Calculated properties

β-Si3N4(0001) with 6.0 NH2 and 6.0 NH per nm², etch step (*N)2(*NH)Si(OH) + HF(g) + H2O(g) → (*N)2(*NH)SiF + H2O(g) + H2O(g) (HF replacing OH, with H2O as the proton's relay), 1.50 nm² cell | RPBE//r2SCAN+rVV10 (remark: not checked against measurements) | E(slab with both reactants co-adsorbed) − E(slab) − ΣE(isolated molecules): -0.72 eV | relative energy of the separated products (separated reactants = 0): -0.39 eV | energy change on forming the adsorbed products from the separated reactants: -0.61 eV | energy required to desorb both gaseous products: 0.22 eV
hydroxylated (0001) surface of α-Al2O3 with a bridging OH density of 15.3 nm⁻², etch step *Al + *OH + HF(g) + NH3(g) → *Al-F + H2O(g) + NH3(g) (HF turning OH into H2O, with NH3 as the proton's relay), A = 1.37 nm² per surface cell | ωB97M-V//r2SCAN+rVV10 (remark: not checked against measurements) | initial-state coadsorption energy E_coads for both molecules (negative values indicate binding): -1.16 eV | ΔE (separated reactants → separated products, best site): -0.69 eV